Simulation summary

tetragonal LaRh2Cu4 (I4/mmm)
functional: DFT-HSE06
E_form: -0.21 eV atom⁻¹

orthorhombic Rb2PdCl2FBr (Amm2)
functional: evGW@r²SCAN
calculated energy band gap: 5.46 eV